Computed values

DFT-r2SCAN gives TaNb4Fe (C2/m) a ν$_H$ of 0.380, a polycrystalline longitudinal sound velocity of 4.811 km/s, a v$_t$ (polycrystal) of 2.114 km/s and a Debye temperature from elastic wave velocities of 276.5 K. DFT-PBEsol gives Rh$_6$Al$_2$B (No. 225) a ν$_H$ of 0.315, a polycrystalline longitudinal sound velocity of 6.248 km/s, a v$_t$ (polycrystal) of 3.249 km/s and a Debye temperature from elastic wave velocities of 459.8 K. MACE-MPA-0+D3(BJ) (machine-learned potential) predicts that LiSr$_4$Bi$_3$O$_{12}$ (No. 229) has a ν$_H$ of 0.266, a polycrystalline longitudinal sound velocity of 4.961 km/s, a v$_t$ (polycrystal) of 2.802 km/s and a Debye temperature from elastic wave velocities of 378.9 K. DFT-PBEsol gives K$_2$Na$_3$LiNi$_2$O$_4$ (No. 21) a ν$_H$ of 0.375, a polycrystalline longitudinal sound velocity of 4.486 km/s, a v$_t$ (polycrystal) of 2.007 km/s and a Debye temperature from elastic wave velocities of 271.9 K. DFT-PBEsol predicts that Cd$_3$SbBr$_3$ (No. 221) has a ν$_H$ of 0.327, a polycrystalline longitudinal sound velocity of 3.450 km/s, a v$_t$ (polycrystal) of 1.748 km/s and a Debye temperature from elastic wave velocities of 193.1 K. DFT-PBEsol gives Be$_8$SeO$_7$ (No. 156) a ν$_H$ of 0.237, a polycrystalline longitudinal sound velocity of 9.843 km/s, a v$_t$ (polycrystal) of 5.778 km/s and a Debye temperature from elastic wave velocities of 954.0 K. DFT-HSE06 predicts that RhPdCuIn (No. 216) has a ν$_H$ of 0.330. DFT-PBEsol gives Ra2YMoO6 (Fm-3m) a ν$_H$ of 0.268, a polycrystalline longitudinal sound velocity of 5.622 km/s, a v$_t$ (polycrystal) of 3.165 km/s and a Debye temperature from elastic wave velocities of 426.1 K. MACE-MPA-0 (machine-learned potential) gives Sr2ZnSeO6 (Fm-3m) a ν$_H$ of 0.267, a polycrystalline longitudinal sound velocity of 6.289 km/s, a v$_t$ (polycrystal) of 3.546 km/s and a Debye temperature from elastic wave velocities of 510.3 K. DFT-r2SCAN predicts that chalcopyrite AgAlS$_2$ (remark: doubtful) has a ν$_H$ of 0.368, a v$_t$ (polycrystal) of 2.293 km/s and a Debye temperature from elastic wave velocities of 278.1 K. DFT-r2SCAN gives CsCl-type YAl a ν$_H$ of 0.253. DFT-PBEsol predicts that WPd$_{12}$ (No. 204) has a ν$_H$ of 0.363, a polycrystalline longitudinal sound velocity of 4.683 km/s, a v$_t$ (polycrystal) of 2.173 km/s and a Debye temperature from elastic wave velocities of 294.6 K. DFT-PBEsol gives Pd$_2$Ni (No. 71) a ν$_H$ of 0.348, a polycrystalline longitudinal sound velocity of 5.150 km/s, a v$_t$ (polycrystal) of 2.484 km/s and a Debye temperature from elastic wave velocities of 350.6 K. DFT-r2SCAN gives Mn$_2$Fe$_2$PdNi$_5$ (No. 47) a ν$_H$ of 0.320, a polycrystalline longitudinal sound velocity of 5.585 km/s, a v$_t$ (polycrystal) of 2.876 km/s and a Debye temperature from elastic wave velocities of 419.4 K. DFT-r2SCAN gives Fe3Pt6MnNi2 (C2/m) (remark: not the ground state) a ν$_H$ of 0.318, a polycrystalline longitudinal sound velocity of 4.718 km/s, a v$_t$ (polycrystal) of 2.438 km/s and a Debye temperature from elastic wave velocities of 338.2 K. DFT-PBEsol predicts that LuCu6O8 (Fm-3m) has a ν$_H$ of 0.375. DFT-PBEsol gives Li$_8$ZnCdN$_4$ (No. 10) a ν$_H$ of 0.233, a polycrystalline longitudinal sound velocity of 6.231 km/s, a v$_t$ (polycrystal) of 3.676 km/s and a Debye temperature from elastic wave velocities of 552.9 K. DFT-r2SCAN predicts that TaCrMo$_4$C$_4$ (No. 10) has a ν$_H$ of 0.377, a polycrystalline longitudinal sound velocity of 6.275 km/s, a v$_t$ (polycrystal) of 2.789 km/s and a Debye temperature from elastic wave velocities of 414.7 K. DFT-PBEsol gives Sr$_2$UNiO$_6$ (No. 225) a ν$_H$ of 0.337, a polycrystalline longitudinal sound velocity of 5.386 km/s, a v$_t$ (polycrystal) of 2.672 km/s and a Debye temperature from elastic wave velocities of 376.7 K. DFT-PBEsol gives cubic perovskite PbGeO$_3$ a ν$_H$ of 0.240, a polycrystalline longitudinal sound velocity of 5.865 km/s, a v$_t$ (polycrystal) of 3.429 km/s and a Debye temperature from elastic wave velocities of 504.0 K. DFT-r2SCAN gives Nb$_2$Mn$_2$FeAl (No. 63) a ν$_H$ of 0.234, a polycrystalline longitudinal sound velocity of 5.891 km/s, a v$_t$ (polycrystal) of 3.473 km/s and a Debye temperature from elastic wave velocities of 475.0 K. r2SCAN+rVV10 gives MoBr2Cl2 (C2/m) a ν$_H$ of 0.285. WC predicts that cubic ZnO$_2$ has a ν$_H$ of 0.304, a polycrystalline longitudinal sound velocity of 7.107 km/s, a v$_t$ (polycrystal) of 3.769 km/s and a Debye temperature from elastic wave velocities of 589.1 K. PET-OMat-S (machine-learned potential) predicts that ZrOsFeSn (No. 215) has a ν$_H$ of 0.279, a polycrystalline longitudinal sound velocity of 5.093 km/s, a v$_t$ (polycrystal) of 2.820 km/s and a Debye temperature from elastic wave velocities of 368.9 K. DFT-r2SCAN predicts that MnPd$_2$Pt$_2$Zn$_3$ (No. 47) has a ν$_H$ of 0.329, a polycrystalline longitudinal sound velocity of 4.591 km/s, a v$_t$ (polycrystal) of 2.317 km/s and a Debye temperature from elastic wave velocities of 318.9 K. EAM (force field) gives Ti$_5$Cu$_3$ (No. 229) a ν$_H$ of 0.376, a polycrystalline longitudinal sound velocity of 5.030 km/s, a v$_t$ (polycrystal) of 2.240 km/s and a Debye temperature from elastic wave velocities of 301.2 K. DFT-r2SCAN gives HfV (No. 221) a ν$_H$ of 0.224, a polycrystalline longitudinal sound velocity of 4.686 km/s, a v$_t$ (polycrystal) of 2.794 km/s and a Debye temperature from elastic wave velocities of 346.8 K. DFT-PBEsol predicts that B20 PtAl (P213) has a ν$_H$ of 0.324, a polycrystalline longitudinal sound velocity of 4.928 km/s, a v$_t$ (polycrystal) of 2.515 km/s and a Debye temperature from elastic wave velocities of 344.6 K. DFT-r2SCAN gives Y2TiMnGa2B (Cm) a ν$_H$ of 0.245, a polycrystalline longitudinal sound velocity of 5.263 km/s, a v$_t$ (polycrystal) of 3.058 km/s and a Debye temperature from elastic wave velocities of 377.9 K. DFT-PBEsol gives Pd4Ni4Pt (I4/mmm) a ν$_H$ of 0.335, a polycrystalline longitudinal sound velocity of 5.154 km/s, a v$_t$ (polycrystal) of 2.567 km/s and a Debye temperature from elastic wave velocities of 365.4 K. DFT-PBEsol gives CuSbSe (No. 198) a ν$_H$ of 0.378. DFT-PBEsol predicts that LaMnAl3 (Pm-3m) has a ν$_H$ of 0.232, a polycrystalline longitudinal sound velocity of 6.019 km/s, a v$_t$ (polycrystal) of 3.554 km/s and a Debye temperature from elastic wave velocities of 437.5 K.